Computed values

formula	space group	case	theory	mean atomic volume [Å^3/atom]
Ca2LaO6Ta	C2/m	-	vdW-DF2	15.2
Co2Mo3Ni	P-6m2	-	OFR2	12.9
GaAl2P2As	P3m1	at 0.5 GPa	GFN1-xTB (tight binding)	21.7
AsGa4NP2	R3m	-	HSE06	18.6
Cd3S2Te	P63mc	-	r2SCAN	28.4
CoFeGaHf	F-43m	-	r2SCAN	13.2
Cd2HgMg2Te5	R3m	-	HSE06	34.7
AsGaIn2N2	P3m1	-	SCAN	17.7